ordered Hf$_{0.6}$Zr$_{0.4}$S$_{1.2}$Se$_{0.8}$ (space group No. 156) by r2SCAN+D3(BJ) → lattice constant a 3.693 Å, unit cell dimension c 30.00 Å
Y5NiAu4 (space group P4/mmm) by HSE06 (remark: doubtful: it includes the strain energy of another functional's geometry) → formation energy per atom -0.78 eV atom⁻¹
HfTiPd4Al2 (space group P-6m2), (11-20) surface, 6.3 Å film by r2SCAN → nearest-neighbor distance averaged over all atoms 2.573 Å, film thickness measured between the outermost atomic centers 4.454 Å, shortest interatomic distance d$_{min}$ 2.490 Å
RuB (ruthenium monoboride) (space group No. 187), substitutional Zn impurity at the Ru site (Zn$_{\mathrm{Ru}}$), with 5.56% zinc by HSE06 → electronic density of states near the Fermi level (within about 0.4 eV) 0.201 states/eV per atom